## Al₂Mo₂Hf (P4/mbm)
r²SCAN results
product of resistivity and electron mean free path along the least favourable axis: 41.6 ×10⁻¹⁶ Ω m²

## PdLa₃O₆ (R-3)
r²SCAN results
CBM effective mass: 21.00 m_e